Calculated properties

Formula; Space group; Case; Method; Result
ordered Mg0.25Zn0.75Se; P-43m; Be at the Zn position, alloy with an ordered atomic arrangement; DD-RSH-CAM; "distance from the Be atom to its nearest neighbour, Se (charge 0) 2.27 Å; displacement of the Be atom from the lattice site (charge 0) 0.00 Å"
wurtzite CdSe; P63mc; Be on Cd's site; DD-RSH-CAM; "distance from the Be atom to its nearest neighbour, Se (charge +2) 2.19 Å; displacement of the Be atom from the lattice site (charge +2) 0.33 Å"